1. In2GeSiO7 (Cm), +2% biaxial strain in the (010) plane, other dimensions held: DFT (PBEsol) energy relative to the unstrained cell 9.296 meV/atom, mean in-plane stress, positive in tension 5.880 GPa
2. NaCl-type yttrium monoselenide, -2.4% biaxial strain in the (001) plane: MACE-MPA-0 (machine-learned potential) lowest optical phonon at the zone centre (negative if imaginary) 163.3 cm⁻¹
3. intermetallic Co$_3$Pd (C2/m), +0.75% biaxial strain in the (001) plane: optB88-vdW density of states within about 0.2 eV of the Fermi level 1.001 states/eV per atom, spin polarisation near the Fermi level -73.51 %, largest spin moment on one atom 1.706 μB
4. GeSi$_{11}$ (Cm), -1.6% biaxial strain in the (001) plane: DFT (PBEsol) volume 19.9 Å³ per atom
5. arsenic(III) sulfide, two-dimensional structure, +2% uniaxial strain in its plane, at right angles to a shortest lattice vector, other dimensions held: PET-MAD-S 1.6 (machine-learned potential) (remark: doubtful: it relaxed to a cell whose proportions differ from the given one's by over 8%; without LO-TO splitting) highest zone-center phonon 391 cm⁻¹
6. HfSiC$_2$ (P3m1): DFT (PBE) lowest optical phonon at the zone centre (negative if imaginary) 31.83 cm⁻¹
7. lutetium niobium silicide (LuNbSi$_2$) (Pmc2$_1$): revPBE (remark: doubtful: it includes the strain energy of another functional's geometry) formation energy -0.64 eV per atom
8. ordered Mo$_{0.5}$W$_{0.5}$S$_2$ (P-3m1): rVV10 (remark: doubtful: it includes the strain energy of another functional's geometry) formation energy -0.90 eV per atom
9. dicopper tin trisulfide (Cc), -2.4% uniaxial strain along [010]: DFT (PBEsol) computed band gap 0.00 eV
10. Mo3Ru3P2 (Pm), at 2 GPa: DFT (PBEsol) density of states within about 0.2 eV of the Fermi level 0.721 states/eV per atom
11. TiSiC$_2$ (P6$_3$mc), +3% biaxial strain in the (0001) plane: DFT (PBE) energy relative to the unstrained cell 24.44 meV/atom, mean in-plane stress, positive in tension 10.42 GPa
12. indium copper sulfide (InCuS) (Pma2): DFT-LDA (remark: doubtful: it includes the strain energy of another functional's geometry) formation energy -0.06 eV per atom